Computed values

formula; method; remark; thermodynamic threshold energy at 0 K [eV]
the gas-phase dissociative ionization e⁻ + HfCl(OMe)2 → Hf(OMe)2⁺ + Cl + 2 e⁻; ωB97M-V//ωB97X-D3(BJ); not checked against measurements; 11.33
gas-phase dissociative ionization e⁻ + MoMe(CO)2 → Mo(CO)2 + CH3⁺ + 2 e⁻; CCSD(T)//ωB97X-D3(BJ); "not checked against measurements; some of this molecule's thresholds have a large triples correction; a ground state's spin is unsure"; 12.38
the gas-phase dissociative electron attachment e⁻ + SnH3(vinyl) → SnH2(vinyl)⁻ + H; ωB97M-V//ωB97X-D3(BJ); not checked against measurements; 1.32
gas-phase dissociative ionization e⁻ + In(OiPr) → In⁺ + OiPr + 2 e⁻; B2GP-PLYP-D3(BJ)//ωB97X-D3(BJ); not checked against measurements; 9.33